{"formula": "C11b MoSi2(110) with a flat, clean surface", "case": "slab cell with in-plane area A = 142 Å^2", "xc": "PBEsol + Boltzmann transport", "remark": "the same calculation in r2SCAN missed its lab check on pure metals", "drift-momentum loss fraction 1 − p on electron scattering (specular = 0)": 0.000, "resistivity size-effect coefficient per surface, Δρ × t, thick-film limit, average over current directions [μΩ cm nm]": 0.00, "(ρ_film − ρ0)·t/2 for a thick film with two identical surfaces, j ∥ [1-10] [μΩ cm nm]": 0.00, "(ρ_film − ρ0)·t/2 for a thick film with two identical surfaces, j ∥ [001] [μΩ cm nm]": 0.00, "fraction of drift momentum lost in electron scattering, 1 - p, before relaxation (0 if specular)": 0.000, "slope of film resistivity versus inverse thickness per surface, thick-film limit, if surface scattering were fully diffuse [μΩ cm nm]": 80.69}
{"formula": "wurtzite GaN", "sg": "P63mc", "case": "Ti on Ga's site, charge 0, spin 1/2, about Cs symmetry, nucleus: Ga with 4 N at 1.94 to 1.95 Å, 3.2 Å from the atom with the most spin, mean of 2 alike", "xc": "DD-PBE0 on HSE06 geometries", "remark": "the sign means little, as η is near 1", "nuclear quadrupole coupling constant (NQCC) of gallium-69 [MHz]": 2.84}
{"formula": "HfO2/SiO2 on Si(001) (model 2)", "case": "O atom (bonded to 2 Si at 1.60 to 1.68 Å with an angle of 146°; 3.0 Å from the defect's centre; 1.0 Å into the amorphous SiO2 from the Si/SiO2 interface at the channel's upper face) at a Si dangling bond (backed by three Si) (charge -1; 0.4 Å into the Si from the Si/SiO2 interface at the channel's upper face) in a stack", "xc": "HSE06 ΔSCF", "remark": "atoms' shifts narrowly missed their lab check; one small model of the interface", "O 1s XPS peak shift on the binding-energy scale, measured from the mean position inside the defect-free amorphous SiO2 covering the top of the channel [eV]": -1.46}
{"formula": "clean C54-TiSi2(001)", "case": "C atom (bonded to H, C and S, and to Si of the surface; one of 2 alike) of intact adsorbed thiophene, surface coverage 0.64 nm⁻²", "xc": "RPBE ΔSCF on r²SCAN+rVV10 geometries", "remark": "not checked against measurements; the thin slab distorts; the surface is metastable, as it has a lower form", "core-level C 1s binding-energy shift (relative to C bonded to H, C and S in gaseous thiophene, after adding the adsorbate-free surface's work function) [eV]": -2.29}
{"formula": "gas-phase reaction C6H5NH2 + Si(OCH3)(OSiH3)3 → CH3OH + Si(OSiH3)3(NHC6H5)", "case": "second reactant: a molecular model of a methoxy group; surface modeled: silica", "xc": "transition-state theory with Eckart tunneling on r²SCAN-D4//ωB97X-D3(BJ)", "remark": "not checked against measurements", "common logarithm of the high-pressure limiting rate coefficient in cm³ molecule⁻¹ s⁻¹ at 100 °C": -37.2, "common logarithm of the high-pressure limiting rate coefficient in cm³ molecule⁻¹ s⁻¹ at 200 °C": -33.2, "common logarithm of the high-pressure limiting rate coefficient in cm³ molecule⁻¹ s⁻¹ at 300 °C": -30.5, "common logarithm of the high-pressure limiting rate coefficient in cm³ molecule⁻¹ s⁻¹ at 400 °C": -28.6}
{"formula": "amorphous Al2O3 surface at a coverage of 7.2 OH per nm²", "case": "C atom (in a molecule with no bond to the surface; bonded to 2 O and C) of intact adsorbed CF3COOH, surface coverage 0.90 nm⁻²", "xc": "r²SCAN ΔSCF on r²SCAN+rVV10 geometries", "remark": "not checked against measurements; one small patch, and a learned potential made the glass; the surface is metastable, as it has a lower form; at best metastable, as a reacted form is lower", "C 1s BE shift due to initial-state effects (ref. C bound to 2 O and C in CF3COOH vapour) [eV]": -0.30}
{"formula": "fcc Cu(111) with 7.9 nm⁻² of H, randomly deposited and then annealed", "case": "2 structures sampled and averaged, surface repeat unit of 89 Å²", "xc": "PBEsol + Boltzmann transport", "remark": "the same calculation in r2SCAN missed its lab check", "drift-momentum loss fraction 1 − p on electron scattering (specular = 0)": 0.908, "slope of film resistivity versus inverse thickness per surface, thick-film limit [μΩ cm nm]": 10.49}
{"formula": "the reaction MoO2Br2* + AlH3* → AlH3Br* + MoO2Br* on Mo(110)", "xc": "harmonic transition-state theory on optB88-vdW//rev-vdW-DF2", "remark": "the same calculation in rev-vdW-DF2 missed its lab check on barriers; the path may rise further; only an estimate, as no saddle converged", "log10 of the forward rate constant in s⁻¹ at 200 °C, per site at unit coverages": 3.5, "log10 of the forward rate constant in s⁻¹ at 300 °C, per site at unit coverages": 5.0, "log10 of the forward rate constant in s⁻¹ at 400 °C, per site at unit coverages": 6.1}
{"formula": "gas-phase dissociation SnMe3Ph → SnMe3 + Ph", "xc": "ωB97M-V//ωB97X-D3(BJ)", "remark": "not checked against measurements", "bond dissociation energy D_0 [eV]": 3.43}
{"formula": "ZrF⁻ formation by electron attachment to gas-phase ZrHF with loss of a neutral hydrogen atom", "xc": "PBE0-D3(BJ)//ωB97X-D3(BJ)", "remark": "not checked against measurements", "thermochemical threshold at 0 K [eV]": 2.14}
{"formula": "α-Si3N4", "sg": "P31c, no. 159", "case": "Ta interstitial (Ta_i)", "xc": "DD-RSH-CAM", "remark": "a lower state may be missing; spin-orbit coupling matters here, and is left out; less sure for a partly filled d or f shell; this method missed its lab check", "(2-/-) charge transition level above the VBM [eV]": 6.04, "(2-/-) charge transition level below the CBM [eV]": 1.22}
{"formula": "zincblende SiGe", "case": "defect pair of the O interstitial and the H interstitial (O_i–H_i), an ordered alloy, charge 0, spin 1/2, about Cs symmetry, nucleus: Si with 4 Ge at 2.40 Å, 6.0 Å from the atom with the most spin, mean of 2 alike", "xc": "r²SCAN on HSE06 geometries", "remark": "this charge is never the stable one; the isotropic part lacks core polarization", "Si-29 contact hyperfine constant [MHz]": -15.5, "axial component b of the ²⁹Si hyperfine tensor (A∥ = a + 2b) [MHz]": -2.19}
{"formula": "rutile TiO2", "sg": "P42/mnm, no. 136", "case": "Li interstitial (Li_i)", "xc": "r²SCAN with HSE06 band edges + a polaron self-interaction correction", "remark": "a lower state may be missing; the host's gap is unsure", "(0/+) charge transition level above the VBM [eV]": 3.27, "(0/+) charge transition level below the CBM [eV]": 0.10}
{"formula": "HF adsorption complex on clean Rh(111)", "case": "molecular adsorption, coverage 1.01 nm⁻²", "xc": "rev-vdW-DF2", "remark": "the same calculation in r2SCAN+rVV10 missed its lab check", "binding energy to the surface (negative if bound) [eV]": -0.18}
{"formula": "amorphous InGaZnO4 of low density (5.24 g/cm³)", "case": "O atom (bonded to 2 In and 1 Zn; 2.52 Å from the defect) at interstitial H (charge -1; as a hydroxyl; nearest metals Zn at 2.5 Å, In at 2.7 Å, Zn at 2.7 Å, Ga at 3.0 Å and Zn at 3.2 Å)", "xc": "LAK on r²SCAN geometries", "remark": "such values missed their lab check; a learned potential made the glass; metals trap two of the electrons, and in HSE06 such forms are almost never as stable as charge +1; includes a lasting rearrangement of the glass", "C_Q (e²qQ/h) of ¹⁷O [MHz]": 4.30}
{"formula": "NbSi2", "sg": "P6422", "case": "(0001) surface", "xc": "rev-vdW-DF2", "remark": "not checked against measurements", "work function Φ [eV]": 4.31, "measured": "NbSi2 (P6222): work function 4.19 eV (298 K)"}